crystal, case, theory, shortest Co-Ru distance [Å], shortest Co-Co distance [Å], Bader charge of the Co solute [e], "expansion normal to the boundary, relative to the clean one [Å]"
Co at the (10-12)[1-210] symmetric tilt grain boundary in hcp Ru, "substituting for Ru, 5.84 solute atoms per nm²", r2SCAN, 2.46, 2.70, 0.17, -0.20